Simulation summary

[WC] rock-salt SrO, +2.4% biaxial strain in the (110) plane, other dimensions held: energy relative to the unstrained structure = 12.44 meV atom⁻¹, average in-plane stress (tensile positive) = 4.878 GPa
[DFT (PBEsol)] ZnSe (space group R3m), -2% biaxial strain in the (0001) plane: energy relative to the unstrained structure = 7.590 meV atom⁻¹, average in-plane stress (tensile positive) = -2.785 GPa
[WC] CaC2-type BaO2, +3% shear strain between [001] and [110]: energy relative to the unstrained structure = 1.223 meV atom⁻¹, tangential stress = 0.819 GPa
[DFT (PBEsol)] CaO2 (space group Cmcm), +3% biaxial strain in the (001) plane: energy relative to the unstrained structure = 9.810 meV atom⁻¹, average in-plane stress (tensile positive) = 3.812 GPa
[r2SCAN-L] L10 PtFe (space group P4/mmm), +3% uniaxial strain along [100] (remark: doubtful): energy relative to the unstrained structure = 8.241 meV atom⁻¹
[DFT (LDA)] MoZnN2 (space group P63/mmc), -0.75% biaxial strain in the (10-10) plane: energy relative to the unstrained structure = 1.917 meV atom⁻¹, average in-plane stress (tensile positive) = -4.364 GPa
[DFT (r2SCAN)] HgZnBe2S4 (space group P-42m), -0.5% biaxial strain in the (001) plane: energy relative to the unstrained structure = 0.304 meV atom⁻¹, average in-plane stress (tensile positive) = -0.539 GPa
[SevenNet-0 (machine-learned potential)] Li2SnGeSe3S (space group Cm), +0.8% biaxial strain in the (100) plane: energy relative to the unstrained structure = 0.439 meV atom⁻¹, average in-plane stress (tensile positive) = 0.365 GPa